Relaxed structures from a DFT study of one Pb atom on free-standing monolayer 1H-MoS2 with Nb in place of one Mo

They can include metastable forms and reference structures, such as a clean host or a free molecule. Learned potentials proposed many of the starting structures, and made any amorphous part.

A slab (Mo26NbPbS54, net moment 1 μB), relaxed in r2SCAN+rVV10:
82
Lattice="14.2758 8.2421 0 -14.2758 8.2421 0 0 0 17" pbc="T T F"
S -12.654 7.305 5.848
S -3.172 1.831 5.865
S 0.009 1.866 5.874
S -7.924 4.574 5.851
S -4.753 4.575 5.856
S -1.584 4.584 5.862
S 1.601 4.581 5.865
S 4.767 4.577 5.859
S -9.502 7.323 5.855
S -6.336 7.321 5.851
S -3.166 7.325 5.853
S 0.007 7.32 5.859
S 3.179 7.325 5.854
S 6.348 7.32 5.853
S 9.514 7.321 5.862
S -11.093 10.073 5.868
S -7.923 10.072 5.856
S -4.755 10.067 5.854
S -1.58 10.067 5.858
S 1.592 10.067 5.856
S 4.767 10.068 5.85
S 7.936 10.07 5.856
S -6.336 12.818 5.859
S -3.167 12.806 5.864
S 0.005 12.812 5.867
S 3.183 12.808 5.855
S -1.613 15.543 5.874
Mo -4.76 2.748 7.417
Mo -1.61 2.765 7.427
Mo 1.623 2.766 7.432
Mo -9.505 5.487 7.41
Mo -6.339 5.492 7.409
Mo -3.171 5.501 7.414
Mo 0.008 5.494 7.42
Mo 3.185 5.502 7.417
Mo 6.352 5.492 7.414
Nb -14.258 8.231 7.435
Mo -11.073 8.238 7.419
Mo -7.915 8.236 7.411
Mo -4.753 8.237 7.41
Mo -1.581 8.237 7.413
Mo 1.594 8.238 7.413
Mo 4.765 8.239 7.41
Mo 7.926 8.237 7.414
Mo 11.075 8.253 7.427
Mo -9.503 10.988 7.419
Mo -6.338 10.984 7.413
Mo -3.173 10.974 7.416
Mo 0.008 10.977 7.418
Mo 3.185 10.978 7.41
Mo 6.35 10.986 7.409
Mo -4.755 13.729 7.42
Mo -1.585 13.695 7.431
Mo 1.604 13.712 7.419
S -3.185 1.838 8.983
S 0.003 1.904 9.009
S -7.923 4.574 8.966
S -4.759 4.582 8.97
S -1.593 4.598 8.977
S 1.608 4.601 8.98
S 4.771 4.58 8.973
S -12.626 7.289 9
S -9.491 7.317 8.971
S -6.335 7.32 8.967
S -3.17 7.329 8.97
S 0.007 7.327 8.972
S 3.182 7.332 8.971
S 6.344 7.322 8.97
S 9.496 7.322 8.977
S -11.075 10.071 8.979
S -7.917 10.067 8.97
S -4.758 10.062 8.971
S -1.582 10.062 8.972
S 1.598 10.064 8.969
S 4.768 10.068 8.967
S 7.927 10.072 8.97
S -6.342 12.814 8.972
S -3.181 12.79 8.979
S 0.016 12.797 8.978
S 3.193 12.802 8.971
S -1.648 15.528 9.008
Pb -0.617 0.355 11.152

A slab (Mo26NbPbS54, net moment 1 μB), relaxed in r2SCAN+rVV10:
82
Lattice="14.2758 8.2421 0 -14.2758 8.2421 0 0 0 17" pbc="T T F"
S 0.007 1.885 5.848
S -7.928 4.586 5.843
S -4.762 4.585 5.847
S -1.587 4.6 5.838
S 1.597 4.598 5.846
S 4.758 4.589 5.845
S 7.924 4.582 5.838
S -12.653 7.313 5.82
S -9.512 7.334 5.842
S -6.347 7.33 5.839
S -3.176 7.337 5.835
S 0.005 7.339 5.836
S 3.179 7.34 5.839
S 6.347 7.335 5.843
S 9.504 7.326 5.841
S 12.651 7.305 5.814
S -7.936 10.08 5.841
S -4.767 10.076 5.834
S -1.588 10.08 5.832
S 1.591 10.083 5.835
S 4.766 10.082 5.839
S -3.184 12.815 5.834
S 0 12.825 5.838
S 3.182 12.821 5.836
S -3.177 1.84 5.871
S 3.171 1.847 5.856
S 7.934 10.086 5.851
Mo -4.772 2.769 7.416
Mo -1.591 2.791 7.404
Mo 1.608 2.789 7.419
Mo 4.762 2.759 7.404
Mo -9.513 5.5 7.398
Mo -6.346 5.505 7.402
Mo -3.175 5.513 7.397
Mo 0.004 5.515 7.397
Mo 3.179 5.517 7.403
Mo 6.345 5.502 7.399
Mo 9.508 5.491 7.396
Mo -7.928 8.247 7.398
Mo -4.763 8.249 7.393
Mo 7.927 8.248 7.403
Mo 11.089 8.223 7.399
Mo -11.088 8.251 7.403
Mo -1.587 8.252 7.39
Mo 1.591 8.256 7.393
Mo 4.762 8.253 7.398
Mo -6.349 10.993 7.395
Mo -3.181 10.987 7.39
Mo 0 10.993 7.389
Mo 3.179 10.994 7.394
Mo 6.344 10.998 7.402
Mo -1.599 13.72 7.393
Mo 1.598 13.726 7.394
Nb -0.007 16.468 7.394
S -1.588 10.08 8.946
S 1.587 10.085 8.948
S 0 12.82 8.945
S 3.188 1.84 8.961
S 0.009 1.859 8.978
S -7.933 4.588 8.958
S -4.763 4.604 8.963
S -1.587 4.62 8.955
S 1.598 4.619 8.966
S 4.763 4.592 8.959
S 7.927 4.578 8.954
S -9.508 7.331 8.957
S -6.344 7.337 8.955
S -3.174 7.345 8.951
S 0.002 7.348 8.95
S 3.176 7.348 8.956
S 6.343 7.333 8.957
S 9.504 7.317 8.957
S -7.928 10.079 8.955
S -4.763 10.077 8.95
S 4.758 10.082 8.956
S 7.917 10.081 8.963
S 11.094 10.064 8.954
S -3.183 12.808 8.951
S 3.179 12.818 8.953
S -1.622 15.536 8.976
S 1.62 15.546 8.973
Pb -1.597 1.994 11.186

A slab (Mo26NbPbS54, net moment 1 μB), relaxed in r2SCAN+rVV10:
82
Lattice="14.2758 8.2421 0 -14.2758 8.2421 0 0 0 17" pbc="T T F"
S -3.181 1.836 5.841
S 3.163 1.833 5.83
S -0.011 1.868 5.838
S -4.768 4.584 5.829
S -1.607 4.597 5.827
S 4.747 4.591 5.835
S 7.917 4.585 5.83
S -9.519 7.322 5.824
S -6.355 7.329 5.822
S -3.187 7.338 5.826
S -0.012 7.339 5.831
S 3.169 7.331 5.839
S 6.336 7.33 5.833
S 9.502 7.329 5.834
S 12.649 7.306 5.819
S -7.944 10.079 5.826
S -4.776 10.079 5.824
S -1.6 10.081 5.829
S 1.578 10.074 5.833
S 4.756 10.072 5.83
S 7.926 10.075 5.831
S -3.191 12.818 5.83
S -0.01 12.821 5.836
S 3.17 12.81 5.828
S 6.34 12.819 5.825
S 1.607 15.545 5.814
S 1.583 4.598 5.851
Mo -4.77 2.754 7.39
Mo -1.615 2.785 7.395
Mo 1.598 2.759 7.391
Mo 4.749 2.753 7.386
Mo -6.355 5.499 7.382
Mo -3.191 5.513 7.387
Mo -0.033 5.513 7.387
Mo 3.182 5.513 7.405
Mo 6.337 5.499 7.392
Mo 9.502 5.495 7.389
Mo -11.093 8.239 7.385
Mo -7.937 8.242 7.38
Mo -4.775 8.249 7.382
Mo 1.578 8.245 7.392
Mo 4.755 8.248 7.393
Mo 7.919 8.244 7.39
Mo 11.078 8.244 7.396
Mo -1.602 8.253 7.386
Mo -6.359 10.993 7.383
Mo -3.192 10.989 7.385
Mo -0.011 10.989 7.388
Mo 3.172 10.985 7.387
Mo 6.34 10.991 7.386
Mo -1.609 13.72 7.392
Mo 1.59 13.718 7.39
Mo 4.756 13.732 7.383
Nb -0.006 16.462 7.401
S -7.936 4.581 8.941
S -4.775 4.589 8.943
S 1.569 4.607 8.944
S 7.921 4.578 8.945
S -9.513 7.321 8.94
S -6.356 7.33 8.939
S -3.193 7.343 8.942
S -0.019 7.342 8.945
S 6.339 7.331 8.95
S 9.497 7.325 8.949
S -11.098 10.066 8.939
S -7.94 10.074 8.939
S -4.777 10.076 8.941
S -1.602 10.081 8.943
S 1.578 10.078 8.944
S 4.758 10.08 8.946
S 7.922 10.078 8.945
S 11.085 10.081 8.946
S -3.194 12.812 8.946
S -0.009 12.817 8.943
S 3.176 12.81 8.944
S -0.021 1.87 8.973
S -1.613 4.607 8.951
S 4.763 4.581 8.952
S 3.172 7.348 8.953
S -1.636 15.537 8.972
S 1.623 15.536 8.969
Pb 0.805 3.224 11.186

A slab (Mo26NbPbS54, net moment 1 μB), relaxed in r2SCAN+rVV10:
82
Lattice="14.2758 8.2421 0 -14.2758 8.2421 0 0 0 17" pbc="T T F"
S -0.002 1.851 5.849
S -4.762 4.565 5.856
S -1.593 4.573 5.855
S 1.59 4.573 5.855
S 4.759 4.565 5.856
S -9.509 7.317 5.865
S -6.343 7.312 5.853
S -3.174 7.315 5.85
S -0.002 7.314 5.851
S 3.171 7.315 5.85
S 6.34 7.312 5.853
S 9.506 7.317 5.865
S -11.1 10.062 5.868
S -7.93 10.061 5.859
S -4.763 10.058 5.853
S -1.588 10.059 5.856
S 1.585 10.059 5.856
S 4.76 10.058 5.853
S 7.927 10.061 5.859
S 11.097 10.062 5.868
S -6.345 12.809 5.858
S -3.18 12.799 5.862
S -0.002 12.801 5.865
S 3.176 12.799 5.862
S 6.341 12.809 5.858
S -1.623 15.537 5.875
S 1.619 15.537 5.875
Mo -1.6 2.754 7.42
Mo 1.597 2.754 7.42
Mo -6.345 5.483 7.412
Mo -3.177 5.49 7.411
Mo -0.002 5.487 7.411
Mo 3.174 5.49 7.411
Mo 6.342 5.483 7.412
Mo -11.07 8.243 7.432
Mo -7.919 8.228 7.417
Mo -4.759 8.228 7.41
Mo -1.588 8.227 7.409
Mo 1.585 8.227 7.409
Mo 4.755 8.228 7.41
Mo 7.916 8.228 7.417
Mo 11.067 8.243 7.432
Nb 14.274 8.241 7.435
Mo -9.512 10.981 7.418
Mo -6.345 10.976 7.413
Mo -3.181 10.966 7.414
Mo -0.002 10.967 7.418
Mo 3.177 10.966 7.414
Mo 6.342 10.976 7.413
Mo 9.509 10.981 7.418
Mo -4.764 13.723 7.42
Mo -1.592 13.686 7.427
Mo 1.589 13.686 7.427
Mo 4.761 13.723 7.42
S 3.183 1.836 8.979
S -0.002 1.884 9
S -4.762 4.573 8.97
S -1.594 4.585 8.971
S 1.591 4.585 8.971
S 4.759 4.573 8.97
S -9.488 7.313 8.979
S -6.336 7.311 8.97
S -3.174 7.316 8.967
S -0.002 7.315 8.966
S 3.17 7.316 8.967
S 6.333 7.311 8.971
S 9.485 7.313 8.979
S -1.591 10.05 8.97
S 1.588 10.05 8.97
S -7.925 10.062 8.973
S -4.764 10.053 8.97
S 4.761 10.053 8.97
S 7.922 10.062 8.973
S 11.09 10.078 8.979
S -6.351 12.806 8.971
S -3.188 12.784 8.977
S -0.002 12.786 8.984
S 3.185 12.784 8.977
S 6.348 12.806 8.971
S -1.653 15.513 9.009
S 1.65 15.513 9.009
Pb -0.002 15.753 11.151

A slab (Mo26NbPbS54, net moment 1 μB), relaxed in r2SCAN+rVV10:
82
Lattice="14.2758 8.2421 0 -14.2758 8.2421 0 0 0 17" pbc="T T F"
S -1.612 15.547 5.57
Nb 13.235 8.087 7.498
S 0.059 2.019 7.599
S -4.716 4.514 7.617
S -1.564 4.566 7.65
S 1.634 4.629 7.626
S 4.792 4.59 7.615
S -9.551 7.332 7.648
S -6.327 7.304 7.587
S -3.146 7.312 7.605
S 6.394 7.335 7.625
S 0.019 7.351 7.611
S 3.198 7.377 7.595
S 7.986 10.046 7.637
S -7.913 10.066 7.613
S -4.733 10.08 7.616
S 4.769 10.111 7.615
S 6.337 12.822 7.614
S 11.279 9.866 7.727
S -11.091 10.069 7.684
S -1.569 10.104 7.656
S 1.574 10.133 7.653
S -6.301 12.826 7.652
S 3.092 12.881 7.703
S 9.619 7.3 7.771
S -3.116 12.886 7.764
S -0.075 12.921 7.823
S 1.365 15.674 7.93
Mo -6.319 5.473 9.147
Mo -4.746 8.221 9.149
Mo 1.694 2.861 9.248
Mo -9.513 5.5 9.2
Mo -3.157 5.485 9.173
Mo 0.029 5.531 9.178
Mo 6.362 5.497 9.181
Mo 3.213 5.558 9.16
Mo -7.901 8.219 9.159
Mo -1.573 8.243 9.175
Mo 7.941 8.237 9.225
Mo 1.608 8.268 9.169
Mo 4.782 8.269 9.159
Mo 9.567 10.943 9.203
Mo -9.483 10.997 9.183
Mo -6.333 10.97 9.177
Mo -3.18 10.96 9.222
Mo 3.193 11.008 9.203
Mo 6.377 10.992 9.168
Mo -1.544 2.798 9.257
Mo -11.049 8.265 9.277
Mo -0.008 10.989 9.262
Mo -4.771 13.703 9.285
Mo 1.563 13.691 9.381
Mo 11.067 8.143 9.472
Mo -1.656 13.677 9.48
Pb 14.008 8.132 10.34
S -7.894 4.575 10.72
S -4.749 4.557 10.722
S 4.776 4.604 10.726
S -6.314 7.296 10.704
S -3.169 7.319 10.717
S 6.323 7.33 10.739
S 0.023 7.355 10.729
S 3.205 7.374 10.72
S -7.903 10.046 10.724
S -4.777 10.015 10.736
S 4.798 10.081 10.728
S 7.951 10.09 10.75
S -3.145 1.866 10.839
S 3.246 1.881 10.775
S -1.57 4.65 10.759
S 1.66 4.719 10.754
S -9.42 7.318 10.766
S -1.597 10.025 10.774
S 1.62 10.059 10.762
S -6.393 12.77 10.771
S 3.244 12.777 10.816
S 9.371 7.266 10.884
S -3.272 12.67 10.883
S 0.003 12.727 10.919
S 0.146 2.272 11.005
S -12.357 7.225 11.077
S -2.116 15.212 11.43

A slab (Mo26NbPbS54, net moment 1 μB), relaxed in r2SCAN+rVV10:
82
Lattice="14.2758 8.2421 0 -14.2758 8.2421 0 0 0 17" pbc="T T F"
S -13.174 8.092 5.261
Nb -12.814 8.801 7.286
Pb 12.425 7.259 7.552
S -0.087 2.12 8.008
S 3.213 1.859 8.304
S -4.803 4.531 8.42
S -1.663 4.631 8.382
S 4.743 4.604 8.422
S 1.569 4.668 8.351
S -6.394 7.297 8.421
S -3.227 7.335 8.426
S -0.05 7.366 8.425
S 3.13 7.356 8.438
S 7.891 10.036 8.448
S -7.937 10.053 8.42
S 6.283 12.787 8.443
S 7.907 4.566 8.473
S -9.617 7.279 8.459
S 6.308 7.318 8.456
S 9.508 7.261 8.508
S 11.111 9.897 8.458
S -4.79 10.073 8.454
S -1.628 10.084 8.486
S 1.521 10.097 8.494
S 4.703 10.068 8.465
S 3.066 12.814 8.523
S -3.188 12.867 8.538
S -0.096 12.859 8.578
S 1.101 15.539 8.901
Mo 1.554 2.798 9.842
Mo 4.733 2.747 9.947
Mo -1.606 2.766 9.904
Mo -0.044 5.504 9.935
Mo -6.388 5.461 9.977
Mo -3.228 5.49 9.963
Mo 3.131 5.506 9.965
Mo 6.303 5.482 10.007
Mo -11.207 8.224 10.026
Mo -7.982 8.218 9.97
Mo -4.813 8.223 9.988
Mo -1.643 8.23 10.003
Mo 1.536 8.24 10.009
Mo 4.716 8.23 10.01
Mo 7.885 8.219 10.019
Mo 9.499 10.937 9.98
Mo -6.391 10.966 10.007
Mo -3.223 10.966 10.039
Mo 3.133 10.968 10.049
Mo 6.311 10.964 10.006
Mo 4.708 13.701 10.023
Mo 9.458 5.464 10.075
Mo -0.066 10.976 10.081
Mo 11.052 8.126 10.158
Mo -1.663 13.738 10.206
Mo 1.536 13.655 10.187
S -0.022 1.693 11.189
S -3.131 1.838 11.54
S 3.07 1.854 11.456
S -4.791 4.539 11.523
S 1.529 4.542 11.475
S 4.696 4.55 11.531
S -1.617 4.553 11.489
S -9.564 7.329 11.531
S -6.403 7.295 11.53
S -3.232 7.295 11.546
S -0.052 7.291 11.54
S -8.008 10.047 11.533
S 7.846 4.534 11.592
S 3.121 7.303 11.554
S 6.291 7.308 11.571
S 9.422 7.3 11.636
S 12.654 7.318 11.62
S -4.823 10.031 11.569
S -1.653 10.026 11.6
S 1.54 10.037 11.604
S 4.739 10.045 11.58
S 7.919 10.061 11.557
S 6.323 12.799 11.558
S -12.583 7.265 11.739
S -3.249 12.757 11.651
S -0.065 12.772 11.715
S 3.189 12.763 11.652

A slab (Mo26NbPbS54, net moment 1 μB), relaxed in r2SCAN+rVV10:
82
Lattice="14.2758 8.2421 0 -14.2758 8.2421 0 0 0 17" pbc="T T F"
S -1.685 15.507 5.395
Pb 12.63 7.293 7.664
S -0.02 1.845 8.439
S 3.176 1.834 8.446
S -3.172 1.853 8.445
S -7.933 4.584 8.447
S -4.761 4.588 8.448
S 1.589 4.585 8.442
S 4.766 4.584 8.439
S 7.947 4.589 8.445
S -9.511 7.327 8.442
S -6.341 7.329 8.443
S -3.169 7.325 8.446
S 0.003 7.323 8.447
S 3.176 7.329 8.443
S 6.346 7.331 8.441
S 9.531 7.342 8.45
S -7.924 10.079 8.439
S -4.754 10.073 8.441
S -1.581 10.064 8.449
S 1.592 10.068 8.449
S 4.758 10.078 8.446
S 7.924 10.084 8.449
S -3.152 12.826 8.45
S 0.018 12.812 8.446
S 1.587 15.545 8.439
S -1.589 4.577 8.457
S 3.168 12.821 8.458
Mo -1.605 2.742 10.017
Mo -4.765 2.759 10.007
Mo 1.59 2.758 9.999
Mo 4.766 2.752 9.994
Mo -9.515 5.5 10.004
Mo -6.347 5.501 10.003
Mo -3.175 5.5 10.007
Mo 0.005 5.495 10.004
Mo 3.178 5.498 9.997
Mo 6.352 5.501 9.996
Mo 9.539 5.508 10.002
Mo -11.092 8.241 9.999
Mo -7.925 8.247 9.997
Mo -4.755 8.244 10
Mo -1.583 8.237 10.004
Mo 1.59 8.239 10.003
Mo 4.762 8.245 10
Mo 7.928 8.248 10.002
Mo 11.084 8.294 10.033
Mo -6.336 10.994 9.996
Mo -3.17 10.984 10.002
Mo 0.006 10.979 10.007
Mo 3.175 10.985 10.007
Mo 6.341 10.995 10.004
Mo -1.552 13.694 10.034
Mo 1.572 13.724 10.018
Nb 0 0 10.051
S 3.178 1.835 11.546
S 7.944 4.587 11.548
S -3.194 1.849 11.586
S 0.014 1.861 11.604
S -7.932 4.585 11.562
S -4.765 4.589 11.563
S -1.587 4.585 11.562
S 1.597 4.584 11.558
S 4.767 4.582 11.552
S -12.658 7.325 11.605
S -9.508 7.335 11.558
S -6.343 7.333 11.557
S -3.173 7.33 11.562
S 0.004 7.323 11.562
S 3.179 7.325 11.557
S 6.346 7.329 11.556
S 9.508 7.335 11.572
S 12.647 7.302 11.559
S -7.925 10.081 11.552
S -4.756 10.074 11.557
S -1.587 10.067 11.559
S 1.591 10.064 11.564
S 4.761 10.073 11.562
S 7.925 10.077 11.559
S -3.171 12.809 11.572
S 0.004 12.794 11.587
S 3.177 12.818 11.562

A slab (Mo26NbPbS54, net moment 1 μB), relaxed in r2SCAN+rVV10:
82
Lattice="14.2758 8.2421 0 -14.2758 8.2421 0 0 0 17" pbc="T T F"
S 11.266 9.808 5.961
Pb 12.486 7.304 6.719
S -0.033 1.783 7.818
S -1.57 4.539 7.817
S 1.597 4.545 7.787
S -4.736 4.551 7.793
S 4.782 4.553 7.775
S -9.513 7.293 7.777
S -6.326 7.301 7.776
S -3.15 7.295 7.791
S 0.018 7.298 7.789
S 3.193 7.299 7.776
S 6.385 7.298 7.785
S 9.627 7.286 7.845
S -11.098 10.04 7.784
S -7.91 10.048 7.775
S 4.773 10.047 7.78
S 7.954 10.044 7.795
S -4.729 10.056 7.789
S -1.565 10.052 7.806
S 1.597 10.054 7.793
S -6.3 12.8 7.804
S -0.008 12.835 7.843
S 3.169 12.796 7.804
S 6.358 12.793 7.781
S 1.539 15.509 7.807
S 11.153 10.005 7.935
S -3.102 12.851 7.854
Mo 1.602 2.714 9.348
Mo -6.328 5.472 9.336
Mo 3.193 5.466 9.331
Mo 6.368 5.465 9.339
Mo -11.093 8.209 9.339
Mo -7.918 8.212 9.328
Mo -4.742 8.217 9.338
Mo -1.565 8.213 9.349
Mo 1.609 8.213 9.339
Mo 4.783 8.213 9.332
Mo -9.5 10.96 9.327
Mo -6.325 10.959 9.342
Mo 3.192 10.957 9.347
Mo 6.36 10.958 9.338
Mo 4.773 13.708 9.339
Mo -1.556 2.736 9.412
Mo -3.156 5.471 9.358
Mo 0.019 5.471 9.351
Mo 7.965 8.215 9.354
Mo -3.151 10.961 9.365
Mo 0.02 10.959 9.369
Mo 9.507 10.979 9.369
Mo -4.727 13.708 9.393
Mo 1.589 13.696 9.387
Nb -0.045 16.424 9.439
Mo 11.132 8.213 9.475
Mo -1.538 13.684 9.487
S 4.776 4.547 10.887
S -4.756 4.575 10.913
S -1.564 4.59 10.934
S 1.616 4.552 10.897
S -9.499 7.302 10.89
S -6.335 7.304 10.888
S -3.16 7.308 10.904
S 0.028 7.303 10.903
S 3.199 7.294 10.889
S 6.363 7.298 10.893
S -11.081 10.041 10.886
S -7.92 10.041 10.887
S -4.747 10.037 10.903
S -1.569 10.034 10.914
S 1.616 10.031 10.907
S 4.78 10.038 10.895
S 7.929 10.042 10.911
S -6.342 12.78 10.909
S 3.207 12.782 10.911
S 6.362 12.795 10.893
S -3.179 1.838 10.961
S 0.045 1.822 10.978
S 9.502 7.283 10.968
S 0.043 12.75 10.981
S -3.176 12.759 10.974
S -1.606 15.503 11.039
S 1.633 15.537 10.962

A slab (Mo26NbPbS54, net moment 1 μB), relaxed in r2SCAN+rVV10:
82
Lattice="14.2758 8.2421 0 -14.2758 8.2421 0 0 0 17" pbc="T T F"
S 11.254 7.105 5.237
Mo 11.179 6.96 7.339
S 9.074 7.187 8.178
Pb 10.933 9.608 8.266
S -1.109 15.415 8.341
S 7.814 10.207 8.445
S -3.147 12.931 8.412
S 7.811 4.555 8.464
S -4.781 4.711 8.489
S -3.174 7.399 8.539
S 6.214 7.383 8.502
S -4.781 10.124 8.509
S -1.566 10.123 8.528
S 0.13 12.795 8.539
S -0.075 1.897 8.603
S 3.147 1.885 8.615
S 1.57 4.633 8.592
S 4.697 4.618 8.555
S -7.954 4.681 8.569
S -1.583 4.663 8.562
S -12.554 7.362 8.617
S -9.504 7.392 8.608
S -6.363 7.409 8.554
S 0.008 7.396 8.563
S 3.137 7.377 8.567
S -7.977 10.11 8.566
S 1.609 10.112 8.575
S 4.716 10.14 8.558
S 3.215 12.87 8.595
Mo -4.874 2.884 9.999
Mo 9.396 5.532 9.965
Mo 7.874 8.356 9.958
Mo -3.184 11.062 10.032
Mo 4.743 2.812 10.141
Mo 6.308 5.544 10.063
Mo -6.34 5.583 10.106
Mo -3.189 5.567 10.092
Mo -0.003 5.589 10.134
Mo 3.154 5.56 10.135
Mo -7.918 8.305 10.145
Mo -4.763 8.319 10.089
Mo -1.593 8.314 10.099
Mo 1.583 8.299 10.136
Mo 4.724 8.303 10.11
Mo -6.366 11.038 10.077
Mo 0.017 11.015 10.115
Mo 3.18 11.04 10.145
Mo 6.315 11.064 10.091
Mo -1.459 13.719 10.056
Mo 1.574 2.819 10.167
Mo -1.555 2.933 10.201
Mo -9.499 5.558 10.162
Nb -14.197 8.26 10.208
Mo -11.046 8.313 10.191
Mo 1.645 13.75 10.155
S 11.104 9.943 11.206
S 9.596 7.406 11.309
S -3.205 12.939 11.526
S -4.757 4.624 11.649
S 7.922 4.652 11.6
S -3.187 7.402 11.648
S 6.387 7.406 11.593
S 7.938 10.108 11.588
S -4.741 10.17 11.621
S -1.638 10.158 11.637
S -1.567 15.521 11.593
S 3.173 1.923 11.727
S -7.896 4.633 11.68
S -1.607 4.727 11.714
S 1.574 4.665 11.703
S 4.763 4.66 11.675
S -9.465 7.386 11.734
S -6.313 7.401 11.679
S -0.022 7.418 11.687
S 3.172 7.388 11.694
S 1.585 10.12 11.697
S 4.774 10.123 11.682
S -7.917 10.153 11.682
S 0.023 12.831 11.676
S 3.211 12.851 11.725
S -0.023 1.92 11.763
S -12.597 7.337 11.763

A slab (Mo26NbPbS54, net moment 1 μB), relaxed in r2SCAN+rVV10:
82
Lattice="14.2758 8.2421 0 -14.2758 8.2421 0 0 0 17" pbc="T T F"
S 10.927 10.161 5.409
Pb -3.131 1.807 7.666
S 0.006 1.853 8.414
S -1.6 4.569 8.446
S 1.602 4.596 8.431
S 4.767 4.583 8.435
S -12.662 7.31 8.433
S -9.51 7.322 8.448
S -6.346 7.319 8.447
S -3.175 7.311 8.447
S 0.003 7.329 8.433
S 3.183 7.337 8.437
S 6.357 7.335 8.446
S 9.52 7.342 8.448
S -11.093 10.07 8.442
S -7.929 10.069 8.441
S -4.763 10.059 8.438
S -1.587 10.064 8.436
S 1.59 10.075 8.441
S 4.765 10.078 8.446
S -6.345 12.817 8.434
S -3.18 12.798 8.433
S 0.007 12.813 8.443
S 3.179 12.817 8.448
S -1.603 15.551 8.415
S -7.933 4.58 8.457
S -4.763 4.567 8.453
S 7.941 10.083 8.453
Nb -0.018 0.01 10.008
Mo -1.574 2.736 10.012
Mo 1.597 2.767 9.986
Mo 4.763 2.753 9.995
Mo -9.517 5.495 10.01
Mo -6.345 5.496 10.013
Mo -3.177 5.476 10.006
Mo 0.004 5.497 9.987
Mo 3.183 5.506 9.99
Mo 6.351 5.497 9.993
Mo -11.086 8.245 10.002
Mo -7.927 8.239 10.003
Mo -4.761 8.234 10.001
Mo -1.585 8.235 9.993
Mo 1.59 8.242 9.993
Mo 4.765 8.248 10
Mo 11.12 8.236 10.014
Mo 7.945 8.255 10.006
Mo -6.343 10.986 9.994
Mo -3.178 10.974 9.992
Mo -0.003 10.982 9.995
Mo 3.177 10.987 10.002
Mo 6.343 10.989 10.013
Mo -4.759 13.731 9.989
Mo -1.598 13.717 9.988
Mo 1.593 13.72 10.003
Mo -4.797 2.771 10.051
S -3.169 1.83 11.522
S 3.175 1.842 11.549
S 1.595 4.594 11.544
S 4.764 4.585 11.55
S 0.005 7.322 11.548
S -6.34 12.819 11.549
S -3.181 12.805 11.546
S -0.007 12.812 11.55
S 0.004 1.895 11.585
S -7.934 4.58 11.567
S -4.765 4.593 11.591
S -1.576 4.573 11.559
S -12.662 7.31 11.577
S -9.511 7.33 11.564
S -6.346 7.329 11.565
S -3.168 7.318 11.551
S 3.177 7.331 11.552
S 6.353 7.327 11.551
S 9.526 7.32 11.56
S -7.93 10.078 11.553
S -4.761 10.067 11.554
S -1.589 10.065 11.55
S 1.584 10.07 11.553
S 4.756 10.072 11.564
S 7.915 10.072 11.59
S 3.173 12.813 11.565
S -1.639 15.533 11.587

A slab (Mo26NbPbS54, net moment 1 μB), relaxed in r2SCAN+rVV10:
82
Lattice="14.2758 8.2421 0 -14.2758 8.2421 0 0 0 17" pbc="T T F"
S 9.692 7.717 5.996
Pb -3.103 1.801 6.749
S -0.04 1.872 7.827
S 3.179 1.857 7.813
S -7.91 4.603 7.822
S -4.717 4.551 7.841
S 1.601 4.616 7.804
S 4.779 4.614 7.803
S 7.946 4.61 7.801
S -12.651 7.344 7.816
S -9.496 7.349 7.809
S -6.322 7.337 7.805
S -3.156 7.324 7.815
S 0.01 7.343 7.801
S 3.193 7.364 7.801
S 6.376 7.371 7.827
S 12.681 7.407 7.825
S -7.919 10.095 7.798
S -4.746 10.088 7.797
S -1.57 10.093 7.797
S 1.604 10.105 7.801
S 4.789 10.106 7.816
S -3.159 12.843 7.802
S 3.193 12.846 7.813
S 0.013 12.863 7.816
S -1.605 4.54 7.858
S 7.988 10.107 7.853
S 9.575 7.423 7.956
Nb 0.014 0.035 9.421
Mo 1.601 2.796 9.367
Mo 4.774 2.777 9.355
Mo -9.497 5.521 9.371
Mo -6.324 5.516 9.377
Mo -3.161 5.5 9.392
Mo 0.013 5.517 9.366
Mo 3.188 5.533 9.356
Mo 6.365 5.527 9.365
Mo -11.068 8.271 9.373
Mo -7.907 8.264 9.358
Mo -4.743 8.26 9.359
Mo -1.572 8.262 9.357
Mo 1.599 8.27 9.354
Mo 4.775 8.271 9.369
Mo 7.923 8.303 9.418
Mo -6.333 11.014 9.351
Mo -3.159 11.008 9.351
Mo 0.012 11.015 9.356
Mo 3.193 11.014 9.364
Mo 6.369 11.024 9.387
Mo -4.741 13.732 9.371
Mo -1.588 13.762 9.372
Mo 1.611 13.751 9.376
Mo -1.589 2.741 9.458
Mo -4.742 2.774 9.459
Mo 11.183 8.324 9.463
S 3.193 1.871 10.917
S -7.915 4.615 10.933
S 1.609 4.624 10.918
S 4.772 4.608 10.912
S 7.94 4.592 10.921
S 6.338 7.345 10.944
S 9.532 7.346 10.94
S -9.484 7.356 10.925
S -6.326 7.356 10.921
S -3.155 7.356 10.922
S 0.016 7.354 10.914
S 3.181 7.359 10.916
S -7.915 10.1 10.909
S -4.747 10.096 10.908
S -1.573 10.095 10.909
S 1.597 10.099 10.912
S 4.77 10.102 10.929
S -3.16 12.824 10.923
S 0.009 12.839 10.917
S 3.195 12.837 10.928
S -3.161 1.875 11.004
S 0.031 1.926 10.996
S -4.753 4.621 10.969
S -1.561 4.612 10.961
S -12.618 7.327 10.966
S 7.928 10.117 10.986
S -1.599 15.556 11.004
